We ran r2SCAN meta-GGA on an In atom (neighbours O at 2.05, 2.15, 2.21, 2.23 and 2.56 Å; nearest metal Zn at 3.14 Å; 1.99 Å from the defect) with the most spin in its sphere at an O vacancy (charge +1; the missing O was bonded to 2 In and 1 Zn; nearest metals Zn at 1.9 Å, In at 2.0 Å, In at 2.0 Å, Ga at 3.3 Å and Zn at 3.6 Å) in amorphous InGaZnO4 (cooled at 3 K/ps) (remark: a learned potential made the glass; this form is never the stable one in HSE06) and found that its N_s↑ − N_s↓ in the atom's PAW sphere is 0.047 electrons, its p-electron spin moment of the atom within its PAW sphere is 0.033 electrons and its n_d↑ − n_d↓ in the atom's PAW sphere is 0.007 electrons.